DFT results

Mo3NbS8 (space group P-6m2), P substituting for S (site 4 of 4), 4.17% P by GFN1-xTB (tight binding) (remark: doubtful: it relaxed to a cell whose proportions differ from the given one's by over 8%) => density of states within about 0.4 eV of the Fermi level 0.393 states/eV per atom
TaMo3S8, 2D form by DFT-PBEsol => highest zone-centre vibration of the computed cell 428.6 cm⁻¹